Q: What does TASK on r2SCAN geometries give for InSb (F-43m) with Cd replacing 1.56% of the In atoms (2.3×10²⁰ cm⁻³) (periodically arranged neutral impurities, cell dimensions from r2SCAN+rVV10 for the undoped crystal, no spin-orbit interaction) (remark: not checked against measurements)?
A: The calculated band gap of the undoped host is 0.403 eV.

Q: What does TASK on r2SCAN geometries give for tungsten-doped α-Ga<sub>2</sub>O<sub>3</sub> (R-3c), 3.12% Ga-site substitution, 1.3×10²¹ cm⁻³ (dopants neutral and periodically arranged, cell fixed at undoped r2SCAN, Wyckoff site symmetry 3, no SOC) (remark: not checked against measurements)?
A: The calculated band gap of the undoped host is 4.579 eV.